Calculated properties

formula, symmetry, method, density [g/cm^3], nearest-neighbor distance averaged over all atoms [Å], a [Å], b [Å], c [Å], "∠(a, c) of the conventional cell [deg]"
Hg5ZnSSe5, #6, DFT (PBE), 7.176, 2.613, 7.520, 4.315, 10.66, 90.15